{"compound": "the aqueous cleavage of the Si-O bond of Si(OSiH3)(OH)F-OSiH3 (a cluster model of SiO2) by water", "system": "3 further explicit waters, in pure water, associative path", "method": "r2SCAN-D4/SMD//B3LYP-D4", "remark": "this method missed its lab check; the change with temperature is unreliable", "log10 k (Eyring, per bond, k in s⁻¹, 80 °C, pure water)": 4.1, "log10 k (Eyring, per bond, k in s⁻¹, 160 °C, pure water)": 4.1}
{"compound": "Te3 Zr1", "space_group": "P2₁/m", "system": "r2SCAN-optimized geometry with lattice parameters b < a < c", "method": "r2SCAN + SOC", "remark": "without dispersion, so weakly bound layers or chains may lie too far apart", "vF (Fermi-surface average) [×10⁵ m/s]": 5.59}
{"compound": "Si(111) capped by a monolayer of Cl, one on each topmost Si", "system": "etch step (*Si)3SiCl + HCl(g) → (*Si)2SiCl2 + *SiH (HCl breaking the Si-Si back bond), cell area 1.15 nm²", "method": "transition-state theory on RPBE//r2SCAN+rVV10", "remark": "r2SCAN+rVV10 missed its lab check on barriers; other bonds change too", "log10 of the rate of passing over the activation barrier in s⁻¹ per available site, gas reactant at 1 Torr, 25 °C": -58.1, "log10 of the rate of passing over the activation barrier in s⁻¹ per available site, gas reactant at 1 Torr, 250 °C": -32.2, "log10 of the rate of passing over the activation barrier in s⁻¹ per available site, gas reactant at 1 Torr, 600 °C": -18.3}
{"compound": "formation of the ZnH⁺/SH⁻ ion pair in electron collisions with free ZnH(SH) molecules", "method": "r2SCAN-D4//ωB97X-D3(BJ)", "remark": "not checked against measurements", "0 K thermochemical threshold energy [eV]": 9.50}
{"compound": "Pt(CH₃)* ⟶ Pt(CH₂)* + H* at the Si-terminated (011) facet of PtSi (lattice constants b < a < c)", "method": "rev-vdW-DF2", "remark": "the barrier may be too low, as DFT didn't follow the whole path", "length of the breaking C-H bond in the transition state [Å]": 1.67, "imaginary frequency of the transition state (magnitude, rigid slab) [cm^-1]": 822, "Bader charge on the adsorbate in the transition state (net) [e]": -1.06, "ZPE correction to the forward barrier [eV]": -0.11}
{"compound": "HNEtMe adsorbed on amorphous SiO2 with 4.1 OH per nm²", "system": "undissociated, 0.69 molecules/nm²", "method": "r2SCAN+rVV10", "remark": "one small patch, and a learned potential made the glass; the surface is metastable, as it has a lower form; at best metastable, as a reacted form is lower in r2SCAN+rVV10", "net atoms-in-molecules (Bader) charge on the adsorbate [e]": 0.13, "ΔE_vac on adsorption [eV]": -0.33}
{"compound": "SnF₄ bulk phase", "space_group": "I4/mmm", "system": "etch reaction SnF4(s) + 2 pyridine(g) → SnF4(py)2(g) (py = pyridine)", "method": "ωB97M-V//r2SCAN+rVV10", "remark": "only r2SCAN+rVV10 has a lab check's verdict", "overall reaction energy per removed atom [eV]": -0.66}
{"compound": "CH₂NH/NiAl(110) with mixed Al/Ni termination", "method": "detailed balance with unit sticking on rev-vdW-DF2", "remark": "this method missed its lab check on binding energies", "log10(k_des/s⁻¹) at 200 °C": 6.0, "log10(k_des/s⁻¹) at 300 °C": 8.0, "log10(k_des/s⁻¹) at 400 °C": 9.4}
{"compound": "hydrogenated amorphous silicon nitride (a-SiN:H, 20 at.% H, Si₄₄N₆₂H₂₆ supercell)", "system": "reaction Si-N + HF → Si-F + H-N of one molecule with one Si-N bond, 3 typical bonds, averaged", "method": "PBE0-D3(BJ) on r2SCAN+rVV10 geometries", "remark": "barely checked against measurements; the glass is a bond-switching model; probably about 0.2 eV too low, to judge by coupled cluster on molecules; many such bonds gave no path; at some sites the attacked bond doesn't fully break; at some sites a higher saddle may lie on the way", "transition state energy ETS (referenced to the free gas and pristine glass) [eV]": 0.85, "barrier height from the molecule's lowest-energy configuration adjacent to the bond [eV]": 1.03}
{"compound": "short-circuited Al/KNbO₃/Al heterostructure (tetragonal P4mm film, all layers (001)-oriented)", "system": "16 cation planes thick, ending in NbO2 below and KO above, fcc Al strained to fit the film, abrupt single-domain model, polarized away from the top interface, planes counted from the interface that the polarization points away from", "method": "r2SCAN+rVV10", "remark": "not checked against measurements; an electrode reconstructed", "electronic density of states D(EF) in cation layer 7 [per eV per cation]": 0.00063, "electronic density of states D(EF) in cation layer 8 [per eV per cation]": 0.061, "electronic density of states D(EF) in cation layer 9 [per eV per cation]": 0.0015, "electronic density of states D(EF) in cation layer 10 [per eV per cation]": 0.14, "electronic density of states D(EF) in cation layer 11 [per eV per cation]": 0.0030, "electronic density of states D(EF) in cation layer 12 [per eV per cation]": 0.28}
{"compound": "a free-standing (100) film of 8 cation layers cut from monoclinic (P21/c) ZrO2", "system": "bare", "method": "r2SCAN+rVV10", "remark": "not checked against measurements", "mean effective coordination number CN_eff for cation plane 1 from the top surface and its counterpart from the bottom surface": 5.2, "mean effective coordination number CN_eff for cation plane 2 from the top surface and its counterpart from the bottom surface": 6.7, "mean effective coordination number CN_eff for cation plane 3 from the top surface and its counterpart from the bottom surface": 6.7, "mean effective coordination number CN_eff for cation plane 4 from the top surface and its counterpart from the bottom surface": 6.7}
{"compound": "clean W(110)", "system": "reaction Si2Cl6 → Si(SiCl3)Cl2* + Cl* at a full inhibitor layer of aniline (bound by aniline → C6H6N* + ½ H2; 2.0 per nm²), less one molecule per cell,, supercell area 1.48 nm², p_gas = 10 Pa", "method": "transition-state theory on r2SCAN+rVV10", "remark": "not checked against measurements; an upper limit; with estimated vibrations", "log10 γ (γ = reaction probability per collision) at 400 °C": 0.0}
{"compound": "MoO(acac)(ads) → MoO(ads) + acac(ads) on Mo(110)", "system": "acac: acetylacetonate", "method": "RPBE//rev-vdW-DF2", "remark": "this method puts whole depositions too far uphill", "reaction energy at infinite separation of the adsorbed species [eV]": 0.62}
{"compound": "initially clean Ge(100)-p(2×2) with buckled dimers after adsorption of 3.1 Cl atoms per nm²", "system": "reaction 1/2 Cl2(g) → Cl(surface), cell area 1.28 nm²", "method": "HSE06//r2SCAN+rVV10", "remark": "r2SCAN+rVV10 missed its lab check on metals", "coverage-averaged reaction energy, 0 → this coverage [eV]": -2.08, "mean ΔE_rxn from 1.6 nm⁻² up to this coverage [eV]": -2.07}
{"compound": "Mg/Zr co-substituted wurtzite Al₀.₇₅Sc₀.₂₅N with cation-site fractions of 8.33% Mg and 8.33% Zr", "system": "zero external stress, random alloy modelled by one Al₂₈Sc₁₂Zr₄Mg₄N₄₈ SQS", "method": "r2SCAN+rVV10", "remark": "not checked against measurements", "lattice constant a [Å]": 3.301, "c-axis length [Å]": 4.995}
{"compound": "2D In₂S₃ monolayer of the α-In₂Se₃ structure type", "system": "εxx = εyy = +4%, geometry optimized from a polar structure, bottom metal CN = 4, top metal CN = 6", "method": "r2SCAN+rVV10", "remark": "not checked against measurements", "valence-band maximum (VBM) at K vs. vacuum above the slab [eV]": -7.416, "zone-center conduction-band minimum (CBM) measured from the upper-surface vacuum level [eV]": -6.128}
{"compound": "splitting of chemisorbed CH₃CH₂CH₂CH₂ into adsorbed CH₃CH₂CH₂CH and a hydrogen adatom on Si-terminated WSi₂(112) with the tetragonal structure", "method": "RPBE//rev-vdW-DF2", "remark": "not checked against measurements", "reaction energy at infinite separation of the adsorbed species [eV]": 0.45}
{"compound": "β-Ga₂O₃", "system": "Ni at the Ga position, charge 0, spin 1/2, on the Ga site with 6 O at a mean 2.00 Å, about C1 symmetry, nucleus: Ni with 6 O at 1.89 to 2.12 Å, part of the defect and with the most spin", "method": "r2SCAN on HSE06 geometries", "local spin population from Voronoi analysis [electrons]": 0.876}
{"compound": "fluorinated α-Al2O3(0001), with 10.2 F per nm²", "system": "reaction Al* + 3 F* + 2 Sn(acac)2(g) → Al vacancy + AlF(acac)2(g) + 2 SnF(acac)(g) at a top Al atom (originally bonded to 3 F and 3 O), in a rebuilt form of the surface, 1.37 nm² cell", "method": "rev-vdW-DF2//r2SCAN+rVV10", "remark": "r2SCAN+rVV10 missed its lab check on which materials etch; the starting site has a lower form; the surface has many rebuilt forms, and lower ones may exist", "overall reaction energy per removed atom [eV]": 2.64}
{"compound": "in-layer O interstitial in free-standing BiOCl monolayer", "method": "rev-vdW-DF2", "remark": "the same atoms are lower as another defect; such values missed their lab check", "ε(+2/0) − Ev [eV]": 0.17, "Ec − ε(+2/0) [eV]": 2.58, "CTL (+2/0) w.r.t. vacuum [eV]": -7.49}
{"compound": "wurtzite ZnO", "space_group": "P63mc", "system": "Al on Zn's site next to N on O's site, charge 0, Cs symmetry, local vibrational mode: the 2nd highest of 9", "method": "HSE06 at r2SCAN's lattice", "remark": "its lab check passed, but had no case like this", "harmonic vibrational wavenumber [cm^-1]": 659}
{"compound": "reaction [MoCl₅(H₂O)]⁻ + Cl⁻ ⇌ [MoCl₆]²⁻ + H₂O in aqueous solution", "method": "ωB97M-V/SMD//B3LYP-D4 with 12 explicit outer waters", "remark": "this method missed its lab check; the method's mean absolute error on like measurements is 1.8 log units; a species may have a lower form", "log10 of the association constant at 25 °C": -5.4, "ΔrG° at 25 °C [kJ/mol]": 31.0}
{"compound": "amorphous TiO2 with 4.1 OH per nm²", "system": "reaction Ru(tmm)(CO)3 → Ru(tmm)(CO)2* + CO (Ru(tmm)(CO)3 = tricarbonyl(trimethylenemethane)ruthenium) at a full inhibitor layer of acetylacetone (enol) (bound by Hacac + OH* → C5H7O2* + H2O; 2.0 per nm²), less one molecule per cell,, 1.46 nm² cell", "method": "ωB97M-V//r2SCAN+rVV10", "remark": "not checked against measurements; one patch of a glass that a learned potential made", "reaction energy from the separated reactants to the adsorbed products [eV]": 0.24, "reaction energy to the fully separated products, referenced to the separated reactants [eV]": 0.52}
{"compound": "outward hopping of O at the Si termination of NiSi₂(111)", "system": "2.0 O/nm², most stable site at 2.58–5.16 Å depth → most stable site at depth ≤ 2.58 Å", "method": "rev-vdW-DF2 + harmonic transition-state theory", "remark": "not checked against measurements; a whole plane shifted sideways, so it may depend on the slab's size", "log₁₀[k(200 °C)/s⁻¹]": 4.5, "log₁₀[k(300 °C)/s⁻¹]": 6.0, "log₁₀[k(400 °C)/s⁻¹]": 7.0}